Calculated properties

copper dialuminide (CuAl$_{2}$) in I4/mcm, tetragonal, N$_\text{i}$-V$_\text{Al}$; LAK + defect scattering theory (remark: not checked against measurements); Tr(Δρ$_{0}$)/(3c) (c → 0) 16.6 μΩ cm per at.%
SiGe (F-43m) with Cd on 3.12% of the Si sites (7.3×10²⁰ cm⁻³), ordered alloy, periodic array of neutral dopants, at the undoped r2SCAN lattice, no spin-orbit coupling; TASK on r2SCAN geometries (remark: not checked against measurements; its carriers are neither clearly free nor bound; the valence band edge is ill-defined); calculated center of gravity of the minority-spin in-gap impurity band relative to the valence-band maximum 0.13 eV; calculated minority-spin in-gap impurity band minimum (energy above the VBM) -0.06 eV; calculated in-gap impurity band (IB) upper edge for minority spin (VBM = 0) 0.39 eV; band filling of the minority-spin impurity states in the gap 26 %; proportion of the impurity-induced minority-spin gap states residing on cadmium 12 %; percentage of the dopant-induced minority-spin band in the gap residing on the atoms next to cadmium 29 %
reaction Sc(MeCp)3* → Sc(MeCp)2* + (MeCp)* on Al/Sc-terminated Al3Sc(111) precovered with 3.4 C2H5 per nm², 2.03 nm² of surface per periodic cell; r2SCAN+rVV10//rev-vdW-DF2 (remark: the same calculation in rev-vdW-DF2 missed its lab check on clean surfaces' barriers; the surface itself rearranges; the layer rearranges into a higher form than its reference, and a lower one may exist; the barrier may be too high, as the path starts above the reactants' lowest state; only an estimate, as no saddle converged); activation energy from the adsorbed reactant 1.33 eV
gallium(III) nitride (GaN), Zn$_\text{Ga}$-V$_\text{Ga}$, total spin moment of 2 μB in the -2 charge state and 1 μB in the -3 charge state, with a metastable structure in the -3 charge state; DD-r2SCAN (remark: the pair isn't bound at some charges; such barriers missed their lab check, and real ones can be far lower); classical electron-capture energy barrier from the crossing of the configuration-coordinate curves, initial charge -2 0.09 eV; E$_{b}$ (Marcus), electron capture, q = -2 0.11 eV; activation barrier for capture of a hole at charge -3, Marcus model 1.38 eV
gaseous Co(NH2)(cod)⁺, quartet, cation of: amido(1,5-cyclooctadiene)cobalt; ωB97X-D3(BJ); d(Co–N) 1.788 angstrom; shortest centre–ligand Co–C bond distance 2.290 angstrom; maximum centre-to-ligand Co–C distance 2.374 angstrom; N-Co-cod angle 178 degrees
the reactant complex of the gas-phase abstraction Cu(iPr-amd) + O → Cu(CH3CH(CH3)NC(CH2)NCH(CH3)CH3) + OH, triplet; iPr-amd: N,N'-diisopropylacetamidinate; PW6B95-D3(BJ)//ωB97X-D3(BJ) (remark: not checked against measurements); ΔH_298 with respect to the isolated reactants -257.1 kJ/mol
bare bixbyite-type In$_{2}$O$_{3}$(111), reaction InCl3* + PMe3(g) → InCl3(PMe3)* at a top In atom (originally bonded to 5 O), simulation cell with a 1.78 nm² cross-section parallel to the surface; rev-vdW-DF2//r2SCAN+rVV10 (remark: not checked against measurements; a state may be metastable; the last uptake includes an O atom's return to its site); ligand uptake energy (negative = exothermic) -1.18 eV
the aqueous reaction H2O2 + SiF2(OH)(GeH3) → H2O + SiF2(OH)(OGeH3), undissociated molecules at 1 mol/L in pure water, no explicit solvent; PBE0-D3(BJ)/SMD//B3LYP-D4 (remark: checked against only a few measurements); Gibbs free energy of reaction at 25 °C -452.7 kJ/mol
amorphous In-Ga mixed oxide with a molar In-to-Ga ratio of 2:1, O atom (bonded to 3 In; 2.70 Å from the defect) at interstitial H (charge -1; as a hydroxyl; nearest metals In at 2.6 Å, In at 2.8 Å, In at 2.8 Å, In at 2.8 Å and Ga at 2.8 Å); r²SCAN (remark: not checked against measurements; a learned potential made the glass; metals trap two of the electrons, and in HSE06 such forms are almost never as stable as charge +1; includes a lasting rearrangement of the glass; without the cell's charged background, about 0.2 eV higher per unit of positive charge; with the core hole its sign may differ); initial-state oxygen 1s core-electron binding energy minus its mean value in the film without defects -0.61 eV; defect-induced initial-state shift in the O 1s binding energy of the same atom -0.23 eV
amorphous In-Ga mixed oxide with a molar In-to-Ga ratio of 1:1, O atom (neighbours Ga at 1.82 Å (which has 4 O), Ga at 1.84 Å (4 O), In at 2.24 Å (6 O); 1.98 Å from the defect) at an O vacancy (charge +2; the missing O was bonded to 1 In and 2 Ga; nearest metals Ga at 2.2 Å, Ga at 2.3 Å, In at 2.5 Å, Ga at 2.8 Å and Ga at 3.6 Å); r²SCAN (remark: such values missed their lab check; a learned potential made the glass; the sign means little, as η is near 1); NQCC C_Q for ¹⁷O 4.73 MHz; EFG asymmetry parameter η 0.97
Mg3CdTe4 in P-43m, Rh on Cd's site, an ordered alloy; r2SCAN+rVV10 with HSE06 band edges (remark: spin-orbit coupling matters here, and is left out; less sure for a partly filled d or f shell; the host's gap may be too narrow); donor level (+/0) above E$_{v}$ 0.54 eV; donor level (+/0) below E$_{c}$ 2.21 eV; acceptor level (0/-) above E$_{v}$ 1.92 eV; acceptor level (0/-) below E$_{c}$ 0.83 eV
an O vacancy near the interface of ZrO2/SiO2 on Si(001), 0.1 Å into the amorphous ZrO2 from interface 3, the second interface of SiO2 with ZrO2, at a site bonded to 1 Si + 2 Zr, Fermi level at the VBM of Si, against O2 molecules; HSE06 (remark: one site in one model; a lower structure may be missing; not checked against measurements); formation energy of the defect with charge q = +2 5.00 eV
S diffusion along the coincidence interface of Ir(111) with bcc Ta(110), near-coincidence match 6:5, rotated through 19.5°, Ta layer strained in plane by 0.8% and -1.3%; PBEsol (remark: the same calculation in r2SCAN missed its lab check; an idealized interface); excess energy of S on a substitutional site over the most favorable S configuration there 0.19 eV
hydroxylated (-111) surface of monoclinic HfO$_{2}$, bearing 2.3 terminal and 2.3 bridging OH groups per square nanometre, reaction O-Hf(NMe2)3* + O3 → O-Hf(NMe2)2(NMeCH2-OOOH)* (oxidant's insertion; following O-H* + Hf(NMe2)4 → O-Hf(NMe2)3* + HNMe2; the grafted Hf is bonded to two O of the surface), cell cross-section 1.31 nm² parallel to the surface; RPBE//r2SCAN+rVV10 (remark: not checked against measurements); product energy referenced to the separated reactants, at the energetically preferred site found -1.59 eV
bare, unpassivated (-111) surface of the monoclinic polymorph of ZrO$_{2}$, C atom (bonded to 2 H, C and Al; C-C 1.54 Å, C-Al 1.98 Å) of intact adsorbed AlEt3, adsorbate coverage of 0.75 per nm²; r2SCAN on r2SCAN+rVV10 geometries; Bader charge on C in the ground state -0.60 e; Q$_{Bader}$ of C (final state, incl. core-hole charge) -1.28 e; Bader electron gain ΔN of the adsorbate in response to core ionization (overestimates the transferred charge) 0.11
pristine β-Si$_{3}$N$_{4}$(10-10), reacted SiCl4 (split into Cl2Si (on N) and 2 × Cl (on Si)), adsorbate coverage of 0.76 per nm²; r2SCAN on r2SCAN+rVV10 geometries (remark: other products may be lower); ΔVL on adsorption with respect to the adsorbate-free substrate 0.00 eV